Within r2SCAN+rVV10 shifted to the HSE06 gap, BaAl2Se4 (P4/nbm) is found to have a refractive index at 589 nm (across c) of 2.28 and a refractive index at 589 nm (along c) of 2.36.
Tl2CdTiO4 (Pmn21) was studied in r2SCAN+rVV10, where its quadrupole coupling size (Ti) equals 12.6 MHz and its highest NQR line (Ti) equals 2.56 MHz.
CsCl-type RhMg was studied in r2SCAN, where its calculated band gap equals 0.0 eV.
Within r2SCAN, In₃Au₂IrYGd₂ (Amm2, No. 38) is found to have an energy of formation of -0.8 eV/atom.